DFT results

formula, space group, system, functional, remark, result
GaAs, -, "silicon-on-arsenic substitution next to an arsenic vacancy, charge -1, spin 1/2, about C1 symmetry, nucleus: Ga with 3 As at 2.51 to 2.65 Å and 1 Ga at 2.90 Å, 3.57 Å from the atom with the most spin", PBEsol on HSE06 geometries, this charge is never the stable one, net spin within the atom's Voronoi cell 0.046 electrons
HfZrO4, Pc, "Sc on Hf's site next to interstitial H, polar orthorhombic phase, Hf and Zr in alternate (001) planes, charge +1, spin 1/2, about C1 symmetry, nucleus: Sc with 7 O at 2.05 to 2.32 Å and 1 H at 2.28 Å, part of the defect, 2.15 Å from the atom with the most spin", DD-PBE0 on HSE06 geometries, -, net spin within the atom's Voronoi cell -0.012 electrons
3C-SiC, "F-43m, #216", "copper-on-silicon substitution, 3C polytype, charge 0, spin 3/2, about Td symmetry, nucleus: C with 4 Si at 1.88 to 1.89 Å, 4.76 Å from the atom with the most spin, mean of 12 alike", r2SCAN on HSE06 geometries, -, net spin within the atom's Voronoi cell 0.037 electrons
Si, -, "gold at a substitutional site next to antimony at a substitutional site, charge 0, spin 1, about C3v symmetry, nucleus: Si with 4 Si at 2.36 Å, 5.9 Å from the atom with the most spin, mean of 6 alike", r2SCAN on HSE06 geometries, the ground state is unsure, net spin within the atom's Voronoi cell 0.035 electrons
beta-Si3N4, -, "aluminum-on-silicon substitution next to a boron-on-silicon substitution, charge -1, spin 1/2, about Cs symmetry, nucleus: Si with 4 N at 1.73 to 1.76 Å, 3.22 Å from the atom with the most spin, mean of 2 alike", HSE06, -, net spin within the atom's Voronoi cell 0.000 electrons; d-orbital spin population in the atom's PAW sphere 0.001 electrons
ferroelectric orthorhombic HfO2, -, "aluminum-on-hafnium substitution next to a scandium-on-hafnium substitution, charge -1, spin 1/2, about C1 symmetry, nucleus: Sc with 7 O at 2.04 to 2.57 Å, part of the defect, 2.57 Å from the atom with the most spin", HSE06, this charge is never the stable one; the electron may be partly the host's own, net spin within the atom's Voronoi cell -0.002 electrons; PAW-sphere s spin population of the atom -0.001 electrons; d-orbital spin population in the atom's PAW sphere -0.002 electrons
alpha-quartz SiO2, P3221, "Zr on Si's site next to interstitial Cu, charge 0, spin 1/2, about C1 symmetry, nucleus: Si with 4 O at 1.59 to 1.62 Å, 4.74 Å from the atom with the most spin", HSE06, this charge is never the stable one, net spin within the atom's Voronoi cell 0.002 electrons; PAW-sphere s spin population of the atom 0.001 electrons; atomic p spin population ρp (PAW sphere) 0.001 electrons
GaP, -, "oxygen-on-phosphorus substitution next to a tellurium-on-phosphorus substitution, charge +1, spin 1/2, about C1 symmetry, nucleus: Te with 4 Ga at 2.63 to 2.67 Å, part of the defect, 4.43 Å from the atom with the most spin", DD-PBE0 on HSE06 geometries, this charge is never the stable one, net spin within the atom's Voronoi cell 0.011 electrons
diamond-cubic Ge, Fd-3m, "Ga on Ge's site next to a vacancy of Ge, at the measured lattice, charge 0, spin 1/2, about Cs symmetry, nucleus: Ge with 4 Ge at 2.45 to 2.46 Å, 6.29 Å from the atom with the most spin, mean of 2 alike", PBEsol on HSE06 geometries, sensitive to the k-mesh, net spin within the atom's Voronoi cell 0.016 electrons
HfSiO4, I41/amd, "Sb on Hf's site, charge 0, spin 1/2, about D2d symmetry, nucleus: Hf with 8 O at 2.11 to 2.27 Å, 3.63 Å from the atom with the most spin, mean of 4 alike", DD-PBE0 on HSE06 geometries, this charge is never the stable one, net spin within the atom's Voronoi cell -0.001 electrons
beta-Ga2O3, "C2/m, #12", "palladium-on-gallium substitution, charge -1, spin 1, on the Ga site with 6 O at a mean 2.00 Å, about Cs symmetry, nucleus: Pd with 6 O at 2.12 to 2.24 Å, part of the defect and with the most spin", DD-PBE0 on HSE06 geometries, -, net spin within the atom's Voronoi cell 1.443 electrons
cubic C, "Fd-3m, #227", "cadmium at a substitutional site, charge 0, spin 1, about C3v symmetry, nucleus: C with 4 C at 1.52 to 1.55 Å, 2.29 Å from the atom with the most spin, mean of 6 alike", r2SCAN on HSE06 geometries, -, net spin within the atom's Voronoi cell 0.036 electrons
AlN, -, "hafnium-on-aluminum substitution next to a titanium-on-aluminum substitution, charge -1, spin 3/2, about C1 symmetry, nucleus: Hf with 4 N at 2.02 to 2.15 Å, part of the defect, 2.75 Å from the atom with the most spin", PBEsol on HSE06 geometries, the ground state is unsure, net spin within the atom's Voronoi cell 0.481 electrons
monoclinic ZrO2, -, "fluorine-on-oxygen substitution next to a titanium-on-zirconium substitution, charge -1, spin 1, on the O site with 3 Zr at a mean 2.09 Å, about C1 symmetry, nucleus: F with 2 Zr at 2.15 to 2.26 Å and 1 Ti at 2.20 Å, part of the defect, 2.2 Å from the atom with the most spin", r2SCAN on HSE06 geometries, -, net spin within the atom's Voronoi cell 0.020 electrons
antiferrodistortive TiSrO3, -, "palladium-on-titanium substitution, charge -2, spin 1, about Ci symmetry, nucleus: Ti with 6 O at 1.80 to 2.02 Å, 3.9 Å from the atom with the most spin, mean of 4 alike", PBEsol on HSE06 geometries, some of the distortion may be the host's own, net spin within the atom's Voronoi cell 0.030 electrons
A-La2O3, -, "silicon-on-lanthanum substitution next to an oxygen vacancy, charge +2, spin 1/2, on the O site with 6 La at a mean 2.73 Å, about Cs symmetry, nucleus: Si with 4 O at 1.65 to 1.68 Å, part of the defect, 6.0 Å from the atom with the most spin", HSE06, -, net spin within the atom's Voronoi cell 0.001 electrons